First-principles data

ZrHg₂Sb in I4̄m2 by SCAN+rVV10 → volume 22 Å3/atom